Computed values

crystal; space group; functional; average imaginary part of the interband relative permittivity (800–2500 nm)
rutile-type iridium oxide; -; DFT-r2SCAN; 9.9
strontium ruthenium rhodium silicide (Sr2RuRh3Si4); P-4m2; DFT-r2SCAN; 21
yttrium palladium boride (YPd3B); P4mm; DFT-r2SCAN; 32
Ti4GeSi3; P21/m; DFT-r2SCAN; 40
Nb-Bi compound NbBi2; I4/mcm; r2SCAN+rVV10; 40
Cu-Zn compound Cu3Zn13; Amm2; DFT-r2SCAN; 13
Ca-Pt-Bi compound CaPtBi; P63mc; DFT-r2SCAN; 11
La-Pt-Sn compound La3Pt2Sn4; C2/m; DFT-r2SCAN; 27
La-Sc-Pt compound LaScPt2; Amm2; DFT-r2SCAN; 28
yttrium chromium gold carbide (Y2CrAuC); P4/mmm; DFT-r2SCAN; 16
Y2Ni2SiC; Immm; DFT-r2SCAN; 19
Y-Pt compound Y5Pt6; Cmmm; DFT-r2SCAN; 28